Calculated properties

Q: What does DFT-r2SCAN give for ReY$_{2}$O$_{5}$ in No. 87?
A: The theoretical band-gap energy is 1.33 eV.

Task: estimate the DFT-HSE06 result for In$_{2}$Ag$_{2}$Te$_{3}$Se in No. 5.
Answer: theoretical smallest direct band-gap energy E$_{g}$,dir 0.92 eV

Q: What does Boltzmann equation in r²SCAN give for chalcopyrite CuBSe2 in I-42d?
A: The wave-like tunneling fraction of the lattice thermal conductivity at 300 K from the Boltzmann transport equation with r2SCAN is 2.64 %, the ratio of maximum to minimum directional lattice thermal conductivity at 300 K from the Boltzmann transport equation with the r2SCAN functional is 1.15, the lowest principal lattice thermal conductivity at 300 K from the phonon Boltzmann equation with r2SCAN force constants is 6.92 W m-1 K-1, the ⟨Γ/ω⟩ (phonon BTE, r2SCAN, 300 K) is 1.38 % and the directionally averaged lattice contribution to the thermal conductivity at 300 K (DFT, r2SCAN) is 7.3 W m-1 K-1.

Q: What does DFT-r2SCAN give for ZnSc$_{2}$B$_{6}$ in No. 166?
A: The B$_{0}$ is 185 GPa.

Q: What does r²SCAN+U give for VMg$_{4}$O$_{5}$ in No. 166?
A: The theoretical smallest direct band-gap energy E$_{g}$,dir is 2.67 eV.

Task: estimate the DFT-PBEsol result for LiK$_{2}$AsO$_{4}$ in No. 14.
Answer: formation energy from the elements -1.82 eV/atom

Q: What does DFT-r2SCAN give for Sn$_{3}$Ba$_{5}$ in No. 140?
A: The B$_{0}$ is 23 GPa.

Q: What does DFT-r2SCAN give for Ni$_{2}$Fe$_{3}$ in No. 166?
A: The formation energy from the elements is -0.01 eV/atom.

Q: What does HSE06, with r²SCAN's spin-orbit correction give for MgZnGe2As4 in I-4 (wavelength: 670, thickness: 2500, diameter: 30, bias: 5, gap: HSE06, bands: semilocal)?
A: The theoretical photodiode band gap is 1.15 eV.

Task: estimate the DFT-HSE06 result for ZrZnAs2 in P3m1.
Answer: net spin moment 0.00 μB/atom

Task: estimate the r²SCAN+rVV10 result for Bi$_{2}$Mg$_{2}$Ca in No. 164.
Answer: formation energy from the elements -0.70 eV/atom

Q: What does DFT-r2SCAN give for an In$_{3}$Ir$_{3}$Ge$_{4}$(211) slab in No. 229?
A: The E$_{vac}$ − E$_{F}$ is 4.36 eV.

Q: What does DFT-r2SCAN give for a BiRbSb(110) slab in No. 12?
A: The specific surface energy is 0.23 J m⁻².

Q: What does r²SCAN with the gap of HSE06, with independent particles give for Cu4Si2SeS5 in Cm?
A: The imaginary part of the film's refractive index at 248 nm is 1.58 and the film RI at 248 nm is 2.84.

Q: What does r²SCAN+rVV10 give for ditungsten trinitride (W$_{2}$N$_{3}$) in No. 194?
A: The atomic volume is 11.1 Å3/atom.

Task: estimate the DFT-r2SCAN result for a SnAg$_{3}$Li$_{6}$(110) slab in No. 123.
Answer: E$_{vac}$ − E$_{F}$ 3.51 eV